First-principles data

LAK ΔSCF on r2SCAN geometries predicts that a Ga atom (neighbours O at 1.90, 1.93, 1.94 and 1.99 Å; H at 1.67 Å; nearest metal Ga at 2.94 Å; 1.67 Å from the defect) at an O vacancy holding two H (charge 0; as two H on metals; the missing O was bonded to 3 Ga; nearest metals Ga at 2.0 Å, Ga at 2.1 Å, Ga at 2.5 Å, Ga at 3.4 Å and In at 3.5 Å) in amorphous indium gallium oxide with an atomic In:Ga ratio of 1:5 (remark: not checked against measurements; a learned potential made the glass) has a Ga 2p core-level binding energy shift relative to the Ga average in the defect-free film of 0.28 eV.

rev-vdW-DF2 predicts that the reaction HfCpNCl* → HfCpCl* + N* on Hf/N-terminated HfN(100) has a stretched Hf-N bond length in the TS geometry (bond breaking) of 3.10 angstrom, an imaginary frequency of the transition state (magnitude, rigid slab) of 73 cm⁻¹, a net Bader charge on the adsorbate in the activated complex of -1.29 e and a ΔZPE‡ (forward) of -0.03 eV.

DLPNO-CCSD(T)/CBS//B3LYP-D4 plus ωB97M-V/SMD solvation predicts that the aqueous cleavage of the Si-Si bond of SiHF2-SiH3 (a cluster model of silicon) by HF with H3O⁺ (3 further explicit waters, etchant at 1 mol/L, its parts already together, associative path) (remark: this method missed its lab check) has a Gibbs free energy barrier at 25 °C (largest rise from the reactants or any preceding minimum) of 119.5 kJ/mol and a base-10 logarithm of the per-bond Eyring rate in s⁻¹ at 25 °C and a pre-associated etchant concentration of 1 mol L⁻¹ of -8.1.

r2SCAN+rVV10 gives 2% biaxially compressed free-standing ML 2H-MoS<sub>2</sub> containing one Ti_Mo defect (remark: a lower bound, as the guest's own compounds aren't counted; not checked against measurements) an E<sub>f</sub>(q = 0), Mo-rich, μ_Ti = μ(hcp Ti) of 0.05 eV and an E<sub>f</sub>(q = 0), S-rich, μ_Ti = μ(hcp Ti) of -2.68 eV.

PBEsol on rescaled r2SCAN geometries predicts that an unsupported 0.64-nm-thick nanosheet with (11-20) faces, made of Al<sub>3</sub>Ir (P6<sub>3</sub>/mmc) (3-layer slab) (remark: this method missed its lab check on elements' work functions) has a work function Φ of 4.65 eV.

DFT (PBEsol) predicts that the band of the antisymmetric stretch of H bonded to B and Ge (mixed with the symmetric stretch of H bonded to B and Ge; one mode per cell) at the reacting site after the step B2H6(g) → BH3* + BH3(g) (at the two atoms of one dimer (bare Ge and bare Ge)) on (001) face of germanium (2×1 structure, rest of the surface covered with H) (in-plane cell area of 2.6 nm²) (remark: not checked against measurements; the product may have lower forms; rough, from few k-points) has an absolute IR intensity A per cell (E ∥ surface, both directions summed) of 210 km/mol.

LC-ωPBE + transition-state theory with a kT/h prefactor predicts that an N dangling bond with three Ga back bonds close to the interface of HfO2 on (0001) GaN (1.2 Å into the GaN from interface 2, the N face, (000-1), of GaN against HfO2, total charge 0, reaction: N• + H2 → N-H + H) (remark: one path at one site in one model; the released atom ends up bonded, not free; the products have a lower arrangement; not checked against measurements) has a log10(k<sub>rev</sub>/s⁻¹) with zero-point energy correction at 125 °C of -16.5 and a log10(k<sub>rev</sub>/s⁻¹) with zero-point energy correction at 400 °C of -4.2.

binary-encounter-Bethe (BEB) theory on G0W0 levels//ωB97X-D3(BJ) predicts that gaseous Pt(CO)3(SMe2) (name: tricarbonyl(dimethyl sulfide)platinum) (remark: not checked against measurements) has a maximum total electron-impact ionization cross section of 26.4 Å² and a peak position of the electron-impact ionization cross section of 78 eV.